Calculated properties

compound  symmetry  method  result  experiment
FePS  P21/c  Boltzmann equation in r2SCAN  coherence fraction κ_C/(κ_P + κ_C) at 300 K from r2SCAN BTE calculations 0.25 %; ratio of largest to smallest principal lattice thermal conductivity at 300 K from the phonon Boltzmann equation at the r²SCAN level 1.07; lowest directional κ_L at 300 K (r2SCAN, phonon BTE) 61.86 W/mK; average frequency-normalised phonon linewidth at 300 K (Boltzmann transport, r2SCAN) 0.13 %; avg. lattice thermal conductivity (LTC) at 300 K with the r2SCAN meta-GGA 64.1 W/mK  -
CuBe₂GaTe₄  I4̄2m  Boltzmann equation in r2SCAN+rVV10  coherence fraction κ_C/(κ_P + κ_C) at 300 K from r2SCAN BTE calculations 0.32 %; ratio of largest to smallest principal lattice thermal conductivity at 300 K from the phonon Boltzmann equation at the r²SCAN level 1.19; lowest directional κ_L at 300 K (r2SCAN, phonon BTE) 18.94 W/mK; average frequency-normalised phonon linewidth at 300 K (Boltzmann transport, r2SCAN) 0.64 %; average lattice thermal conductivity at 300 K from the Boltzmann transport equation with r2SCAN 21.37 W/mK  -
2H-MoS₂  P6₃/mmc  Boltzmann equation in r2SCAN+rVV10  coherence fraction κ_C/(κ_P + κ_C) at 300 K from r2SCAN BTE calculations 0.06 %; ratio of largest to smallest principal lattice thermal conductivity at 300 K from the phonon Boltzmann equation at the r²SCAN level 23.00; lowest directional κ_L at 300 K (r2SCAN, phonon BTE) 4.33 W/mK; average frequency-normalised phonon linewidth at 300 K (Boltzmann transport, r2SCAN) 0.19 %; average lattice thermal conductivity at 300 K from the Boltzmann transport equation with r2SCAN 67.82 W/mK; direction-averaged lattice thermal conductivity κ_L for 20 nm grains at 300 K from dispersion-corrected r2SCAN 9.82 W/mK  thermal conductivity 52 W/(m K) (298 K, few-layer)
SrCdSnSe₄  Ama2  Boltzmann equation in r2SCAN+rVV10  coherence fraction κ_C/(κ_P + κ_C) at 300 K from r2SCAN BTE calculations 11.00 %; ratio of largest to smallest principal lattice thermal conductivity at 300 K from the phonon Boltzmann equation at the r²SCAN level 1.51; lowest directional κ_L at 300 K (r2SCAN, phonon BTE) 0.83 W/mK; average frequency-normalised phonon linewidth at 300 K (Boltzmann transport, r2SCAN) 2.60 %; average lattice thermal conductivity at 300 K from the Boltzmann transport equation with r2SCAN 1.00 W/mK; direction-averaged lattice thermal conductivity κ_L for 20 nm grains at 300 K from dispersion-corrected r2SCAN 0.498 W/mK  -
MgZn3Se4  P-43m  Boltzmann equation in r2SCAN+rVV10  coherence fraction κ_C/(κ_P + κ_C) at 300 K from r2SCAN BTE calculations 1.00 %; ratio of largest to smallest principal lattice thermal conductivity at 300 K from the phonon Boltzmann equation at the r²SCAN level 1.00; lowest directional κ_L at 300 K (r2SCAN, phonon BTE) 13.13 W/mK; average frequency-normalised phonon linewidth at 300 K (Boltzmann transport, r2SCAN) 0.80 %; direction-averaged lattice thermal conductivity κ_L at 300 K from dispersion-corrected r2SCAN 13.13 W/mK  -
AgAlSnSe₄  I4̄  Boltzmann equation in r2SCAN+rVV10  coherence fraction κ_C/(κ_P + κ_C) at 300 K from r2SCAN BTE calculations 3.16 %; ratio of largest to smallest principal lattice thermal conductivity at 300 K from the phonon Boltzmann equation at the r²SCAN level 1.07; lowest directional κ_L at 300 K (r2SCAN, phonon BTE) 1.97 W/mK; average frequency-normalised phonon linewidth at 300 K (Boltzmann transport, r2SCAN) 2.17 %; average lattice thermal conductivity at 300 K from the Boltzmann transport equation with r2SCAN 2.01 W/mK; direction-averaged lattice thermal conductivity κ_L for 20 nm grains at 300 K from dispersion-corrected r2SCAN 0.733 W/mK  -
rock-salt BaTe  -  Boltzmann equation in r2SCAN  coherence fraction κ_C/(κ_P + κ_C) at 300 K from r2SCAN BTE calculations 1.00 %; ratio of largest to smallest principal lattice thermal conductivity at 300 K from the phonon Boltzmann equation at the r²SCAN level 1.00; lowest directional κ_L at 300 K (r2SCAN, phonon BTE) 8.36 W/mK; mean relative phonon linewidth at 300 K (r2SCAN) 1.0 %; average lattice thermal conductivity at 300 K from the Boltzmann transport equation with r2SCAN 8.36 W/mK  -
AlSiAs  R3m  Boltzmann equation in r2SCAN  coherence fraction κ_C/(κ_P + κ_C) at 300 K from r2SCAN BTE calculations 0.09 %; ratio of largest to smallest principal lattice thermal conductivity at 300 K from the phonon Boltzmann equation at the r²SCAN level 1.63; lowest directional κ_L at 300 K (r2SCAN, phonon BTE) 42.70 W/mK; average frequency-normalised phonon linewidth at 300 K (Boltzmann transport, r2SCAN) 0.32 %; avg. lattice thermal conductivity (LTC) at 300 K with the r2SCAN meta-GGA 60.56 W/mK  -
Ba₂ZnS₃  Pnma  Boltzmann equation in r2SCAN  coherence fraction κ_C/(κ_P + κ_C) at 300 K from r2SCAN BTE calculations 9.00 %; ratio of largest to smallest principal lattice thermal conductivity at 300 K from the phonon Boltzmann equation at the r²SCAN level 1.38; lowest directional κ_L at 300 K (r2SCAN, phonon BTE) 1.55 W/mK; average frequency-normalised phonon linewidth at 300 K (Boltzmann transport, r2SCAN) 2.50 %; avg. lattice thermal conductivity (LTC) at 300 K with the r2SCAN meta-GGA 1.9 W/mK  -
CsPt₂S₃  R3̄m  Boltzmann equation in r2SCAN  coherence fraction κ_C/(κ_P + κ_C) at 300 K from r2SCAN BTE calculations 4.59 %; ratio of largest to smallest principal lattice thermal conductivity at 300 K from the phonon Boltzmann equation at the r²SCAN level 7.43; lowest directional κ_L at 300 K (r2SCAN, phonon BTE) 0.51 W/mK; average frequency-normalised phonon linewidth at 300 K (Boltzmann transport, r2SCAN) 1.22 %; avg. lattice thermal conductivity (LTC) at 300 K with the r2SCAN meta-GGA 2.69 W/mK  -
GdTa₇O₁₉  P6̄c2  Boltzmann equation in r2SCAN  coherence fraction κ_C/(κ_P + κ_C) at 300 K from r2SCAN BTE calculations 30.00 %; average frequency-normalised phonon linewidth at 300 K (Boltzmann transport, r2SCAN) 5.00 %  -
AgZnInSe₃  Cm  Boltzmann equation in r2SCAN  coherence fraction κ_C/(κ_P + κ_C) at 300 K from r2SCAN BTE calculations 5.46 %; ratio of largest to smallest principal lattice thermal conductivity at 300 K from the phonon Boltzmann equation at the r²SCAN level 1.37; lowest directional κ_L at 300 K (r2SCAN, phonon BTE) 1.55 W/mK; average frequency-normalised phonon linewidth at 300 K (Boltzmann transport, r2SCAN) 4.19 %; average lattice thermal conductivity at 300 K from the Boltzmann transport equation with r2SCAN 1.79 W/mK  -
stannite CuZn₂GaS₄  -  Boltzmann equation in r2SCAN  coherence fraction κ_C/(κ_P + κ_C) at 300 K from r2SCAN BTE calculations 1.32 %; ratio of largest to smallest principal lattice thermal conductivity at 300 K from the phonon Boltzmann equation at the r²SCAN level 1.05; lowest directional κ_L at 300 K (r2SCAN, phonon BTE) 15.86 W/mK; average frequency-normalised phonon linewidth at 300 K (Boltzmann transport, r2SCAN) 2.27 %; average lattice thermal conductivity at 300 K from the Boltzmann transport equation with r2SCAN 16.10 W/mK; average lattice thermal conductivity at 300 K for a grain size of 20 nm (r2SCAN) 2.49 W/mK  -
LiNbO3-type ZnSnO₃  R3c  Boltzmann equation in r2SCAN  coherence fraction κ_C/(κ_P + κ_C) at 300 K from r2SCAN BTE calculations 5.00 %; ratio of largest to smallest principal lattice thermal conductivity at 300 K from the phonon Boltzmann equation at the r²SCAN level 1.15; lowest directional κ_L at 300 K (r2SCAN) 7.69 W/mK; average frequency-normalised phonon linewidth at 300 K (Boltzmann transport, r2SCAN) 2.30 %; average lattice thermal conductivity at 300 K from the Boltzmann transport equation with r2SCAN 8.07 W/mK  -
LiAlTe₂  I4̄2d  Boltzmann equation in r2SCAN  coherence fraction κ_C/(κ_P + κ_C) at 300 K from r2SCAN BTE calculations 1.32 %; ratio of largest to smallest principal lattice thermal conductivity at 300 K from the phonon Boltzmann equation at the r²SCAN level 1.34; lowest directional κ_L at 300 K (r2SCAN, phonon BTE) 6.39 W/mK; average frequency-normalised phonon linewidth at 300 K (Boltzmann transport, r2SCAN) 1.13 %; average lattice thermal conductivity at 300 K from the Boltzmann transport equation with r2SCAN 7.12 W/mK  -
defect chalcopyrite ZnAl₂Te₄  -  Boltzmann equation in r2SCAN  coherence fraction κ_C/(κ_P + κ_C) at 300 K from r2SCAN BTE calculations 0.59 %; ratio of largest to smallest principal lattice thermal conductivity at 300 K from the phonon Boltzmann equation at the r²SCAN level 1.10; lowest directional κ_L at 300 K (r2SCAN) 6.01 W/mK; average frequency-normalised phonon linewidth at 300 K (Boltzmann transport, r2SCAN) 0.73 %; average lattice thermal conductivity at 300 K from the Boltzmann transport equation with r2SCAN 6.21 W/mK  -